Simulation summary

According to PBEsol, Pt2NiAgGa4 (Pm) has an atomic volume of 15.1 Å3/atom.
According to rVV10, PtZrVTe6 (Cm) has a density of states within about 0.2 eV of the Fermi energy of 0.518 states/eV per atom, a spin polarisation in the vicinity of the Fermi level of 50.38 % and a maximum local spin moment of 1.526 μ_B.
According to HSEsol, YGaO3 (R3c) has a calculated direct band gap of 5.928 eV and a hole conductivity effective mass (directional harmonic mean) of 2.245 m₀.
At the vdW-DF-cx level, VSe5 (Cmcm) (moments aligned ferromagnetically) shows a spin polarisation in the vicinity of the Fermi level of 56.12 % and a maximum local spin moment of 1.196 μ_B.
At the rMS-RPBEl level, LiAgPb2S3 (Cm) shows a hole conductivity effective mass (directional harmonic mean) of 0.597 m₀.
At the LAK level, AlO (Imm2) (-2% biaxial strain in the (010) plane) shows an atomic volume of 14.3 Å3/atom.
According to SCAN, Bi2VAsO8 (I-4) has an electron effective mass of 2.18 m₀.
At the r²SCAN level, MoFe3B4 (Cc) shows a formation energy of -0.25 eV atom⁻¹.
At the PBEsol level, a nanosheet of SnTe shows a mean nearest-neighbour distance of 2.885 Å, a thickness between the outermost atoms of 3.135 Å, an a of 4.475 Å and an average of the 5 shortest interatomic distances from the Te site of 3.117 Å.
According to r2SCAN+D3(BJ), AgAuS (Ima2) has an a of 8.095 Å, a b lattice parameter of 8.014 Å, a c-axis lattice parameter of 8.218 Å, a theoretical density of 8.395 g cm⁻³ and a mean nearest-neighbour distance of 2.384 Å. Experiment gives AgAuS (petrovskaite) a density of 9.44 g/cm³ (X-ray density).
According to optB88-vdW, NaAlSiSe4 (I-4) has an atomic volume of 26.3 Å3/atom.
At the PET-OMat-S (machine-learned potential) level, WTi2Al3 (Amm2) shows a bulk elastic modulus of 134 GPa.
According to SevenNet-0 (machine-learned potential), ZnIrF6 (P-31c) has a Voigt–Reuss–Hill shear modulus of 15.80 GPa, an aggregate Young's modulus Y (VRH) of 40.23 GPa, a single-crystal elastic constant C11 of 46.12 GPa, a single-crystal elastic constant C12 of 12.88 GPa, a single-crystal elastic constant C13 of 23.24 GPa and a single-crystal elastic constant C33 of 63.64 GPa.
At the rVV10 level, Sc2SeTe2 (R-3m) (+1.6% biaxial strain in the (0001) plane) shows a calculated direct band gap of 0.957 eV.
At the r²SCAN level, Fe5Ge2 (Ibam) (remark: doubtful: it relaxed to a cell whose proportions differ from the given one's by over 8%) shows a density of states within about 0.4 eV of the Fermi energy of 0.582 states/eV per atom, a spin polarisation in the vicinity of the Fermi level of -40.42 % and a maximum local spin moment of 2.818 μ_B.
At the mTASK level, Nb3Mo2WC2N4 (Cm) shows a density of states within about 0.4 eV of the Fermi energy of 0.268 states/eV per atom.